ordered Hf₂.₅Zr₀.₅Co₂ (110) surface [P4/mmm], thickness t = 6.7 Å / r²SCAN / work function: 4.01 eV
WO₂ (tungsten dioxide) [Fm3̄m], (110) facet, thickness t = 3.5 Å / r²SCAN+rVV10 / work function: 4.01 eV [measured: WO2 (P21/c): work function 4.95 eV]
TiCoGa₂ (001) surface [Cmcm], thickness t = 9.2 Å / r²SCAN / work function: 4.37 eV
ZrTaC [C2/m], (110) surface, 9.1 Å film / r²SCAN / work function: 2.91 eV
Rh3Al4 [R-3m], (10-11) surface, 10.7 Å film / LDA / work function: 4.39 eV
ordered Hf₀.₅Ti₀.₅Se₁.₂₅Te₀.₇₅ [Pm], two-dimensional structure, 2 layers thick / LDA (remark: doubtful) / work function: 5.26 eV
SnCoGe (110) surface [F4̄3m], thickness t = 10.4 Å / HSE / work function: 4.60 eV
TaV₅C₄ (100) surface [C2/m], thickness t = 6.1 Å / r²SCAN / work function: 4.27 eV